Calculations on LaPd₄Sn₂ intermetallic (space group P4₂/mnm, No. 136) with WC (remark: doubtful: it includes the strain energy of another functional's geometry) yield a formation energy per atom of -0.64 eV atom⁻¹. With SevenNet-l3i5 (machine-learned potential), we obtain for RbP₂H₃O₆ (space group P1̄, No. 2) a formation energy per atom of -1.71 eV atom⁻¹. With hybrid DFT (HSE06), we obtain for Ta8Au (space group I4/mmm) (remark: doubtful: it includes the strain energy of another functional's geometry) a formation energy per atom of -0.08 eV atom⁻¹. With PBEsol+D3(BJ), we obtain for AgCuAs₂O₄ (space group P1, No. 1) (remark: doubtful: it includes the strain energy of another functional's geometry) a formation energy per atom of -0.71 eV atom⁻¹. With PET-OMat-S (machine-learned potential), we obtain for InCu3Au4Sn4 (space group C2/m) a formation energy per atom of -0.09 eV atom⁻¹. Calculations on lanthanum iridium rhodium oxide (La₆IrRhO₁₄) (space group C2/m, No. 12) with N12 (remark: doubtful) yield a formation energy per atom of -2.59 eV atom⁻¹. With hybrid DFT (HSE06), we obtain for lanthanum copper sulfide (LaCuS₂) (space group P3m1, No. 156) a formation energy per atom of -1.58 eV atom⁻¹. Calculations on ordered TiRhAs₀.₇₅P₀.₂₅ (space group P4̄3m, No. 215) with TPSS yield a formation energy per atom of -0.84 eV atom⁻¹. Calculations on Mg₃Y₂Au₂ intermetallic (space group Cmmm, No. 65) with DFT (r2SCAN) yield a formation energy per atom of -0.53 eV atom⁻¹. With DFT (r2SCAN), we obtain for ordered Cd₀.₅Hg₀.₅S (space group I4̄2d, No. 122) a formation energy per atom of -0.52 eV atom⁻¹. With PET-OMat-S (machine-learned potential), we obtain for iridium nickel germanide (IrNiGe₂) (space group Pmc2₁, No. 26) a formation energy per atom of -0.30 eV atom⁻¹. Calculations on W₂Hf₂C₃Si (space group P6₃/mmc, No. 194) with MS-B86bl (remark: doubtful: it includes the strain energy of another functional's geometry) yield a formation energy per atom of -0.27 eV atom⁻¹.